{"formula": "Mg2Sc2Zr", "sg": "I4/mmm", "xc": "r²SCAN", "formation energy per atom [eV per atom]": -0.06}
{"formula": "InAlSi2", "sg": "P4/mmm", "xc": "LDA", "formation energy per atom [eV per atom]": 0.28}
{"formula": "Cs3KSe2", "sg": "P-4m2", "xc": "PET-OMAD-S (machine-learned potential)", "formation energy per atom [eV per atom]": -1.08}
{"formula": "AuAg", "sg": "I4_1/amd, #141", "xc": "r²SCAN", "formation energy per atom [eV per atom]": -0.08, "experimental value": "Ag0.5Au0.5 (alloy, Fm-3m): formation enthalpy = -0.95 kcal/mol (solid solution)"}
{"formula": "BaSrAuAs", "sg": "F-43m", "xc": "MACE-MPA-0 (machine-learned potential)", "formation energy per atom [eV per atom]": -0.94}
{"formula": "TiSiC2", "sg": "P3m1, #156", "xc": "GGA-PBEsol", "formation energy per atom [eV per atom]": -0.11}
{"formula": "A15 vanadium-gallium", "xc": "LDA", "remark": "doubtful: it includes the strain energy of another functional's geometry", "formation energy per atom [eV per atom]": -0.19}
{"formula": "CeNI", "sg": "P4/nmm", "xc": "HSE06+D3(BJ)", "formation energy per atom [eV per atom]": -1.93}
{"formula": "Mg2LuAg", "sg": "F-43m, #216", "xc": "PET-OMAD-S (machine-learned potential)", "formation energy per atom [eV per atom]": -0.13}
{"formula": "ordered ZnS0.2Se0.8", "sg": "R3m, #160", "xc": "SevenNet-l3i5+D3(BJ) (machine-learned potential)", "formation energy per atom [eV per atom]": -0.70}
{"formula": "Pb3CdSe2Te2", "sg": "R3m, #160", "xc": "HSE", "formation energy per atom [eV per atom]": -0.42}
{"formula": "orthorhombic copper germanate", "xc": "HSE06+D3(BJ)", "remark": "not the ground state", "formation energy per atom [eV per atom]": -1.31}
{"formula": "Ga2AlSb3", "sg": "C222, #21", "xc": "GGA-PBEsol", "formation energy per atom [eV per atom]": -0.12}
{"formula": "Cu2CdSiO4", "sg": "C2/m, #12", "xc": "r²SCAN", "formation energy per atom [eV per atom]": -1.47}
{"formula": "FeC2N2S2", "sg": "P-1", "xc": "rVV10", "formation energy per atom [eV per atom]": 0.08}
{"formula": "NbIr2", "sg": "I4/mmm, #139", "xc": "MACE-MPA-0 (machine-learned potential)", "formation energy per atom [eV per atom]": -0.20}
{"formula": "MoPt2", "sg": "I4/mmm, #139", "xc": "r²SCAN", "formation energy per atom [eV per atom]": -0.23}
{"formula": "Zr3N2", "sg": "R-3c", "xc": "r²SCAN+D3(BJ)", "formation energy per atom [eV per atom]": -1.65}
{"formula": "CoAu3", "sg": "P4/mmm, #123", "xc": "GGA-PBEsol", "remark": "not the ground state", "formation energy per atom [eV per atom]": 0.14}
{"formula": "KVCl6", "sg": "R-3, #148", "xc": "PET-OMAD-S (machine-learned potential)", "formation energy per atom [eV per atom]": -1.28}
{"formula": "Ta2VMoC4", "sg": "R3m, #160", "xc": "r²SCAN+SOC", "remark": "doubtful: it includes the strain energy of another functional's geometry", "formation energy per atom [eV per atom]": -0.47}
{"formula": "In3Al4P7", "sg": "R3m, #160", "xc": "vdW-DF-C09", "remark": "doubtful: it includes the strain energy of another functional's geometry", "formation energy per atom [eV per atom]": -0.39}
{"formula": "W2TaVC2", "sg": "Cm, #8", "xc": "GGA-PBEsol", "formation energy per atom [eV per atom]": -0.27}
{"formula": "TiNb2CN2", "sg": "Cm, #8", "xc": "TM", "formation energy per atom [eV per atom]": -1.01}
{"formula": "Pt2AgAu5", "sg": "I4/mmm, #139", "xc": "GGA-PBEsol", "formation energy per atom [eV per atom]": 0.01}
{"formula": "Cs2VOF5", "sg": "I4mm, #107", "xc": "r²SCAN+D3(BJ)-ATM", "formation energy per atom [eV per atom]": -3.09}
{"formula": "BaRuSb", "sg": "P4/nmm", "xc": "GGA-PBEsol", "formation energy per atom [eV per atom]": -0.48}
{"formula": "La2AgIn3", "sg": "Cm, #8", "xc": "SG4", "formation energy per atom [eV per atom]": -0.52}
{"formula": "TaNbWRu3", "sg": "Pm", "xc": "BLYP", "remark": "doubtful: it includes the strain energy of another functional's geometry", "formation energy per atom [eV per atom]": -0.14}
{"formula": "Ru3Rh2Pt", "sg": "P3m1, #156", "xc": "HSE", "formation energy per atom [eV per atom]": 0.06}
{"formula": "ordered In0.2Ga0.8P0.2As0.8", "sg": "R3m, #160", "xc": "r²SCAN", "formation energy per atom [eV per atom]": -0.42}
{"formula": "Cu2ZnSiSeSTe2", "sg": "Cm, #8", "xc": "r²SCAN+D3(BJ)-ATM", "formation energy per atom [eV per atom]": -0.36}